Computed values

Compound; Space group; Theory; Result
rubidium chromium titanium selenide (Rb₂Cr₂TiSe₆); C2/m, monoclinic; r2SCAN+rVV10; computed band gap Eg 0.72 eV
scandium aluminum nitride (Sc₄AlN₃); P6₃/mmc, hexagonal; DFT (r2SCAN); "absorption cross section per unit volume of a small sphere in water from 400 to 700 nm 21 μm²/μm³; absorption cross section per unit volume of a small sphere in water from 700 to 1350 nm 10 μm²/μm³"
yttrium cobalt oxide (Y₃CoO₆); Cmc2₁, orthorhombic; r2SCAN+U; "hole effective mass along the c axis 1.9 m0; hole effective mass along b 5.5 m0; hole effective mass along the a axis 8.1 m0"
CaCuFSe; P4/nmm, tetragonal; DFT (r2SCAN); "mean Bader atomic volume of calcium 12.3 Å3; mean Bader atomic volume of copper 13.2 Å3; mean Bader atomic volume of selenium 26.8 Å3; mean Bader atomic volume of fluorine 12.9 Å3"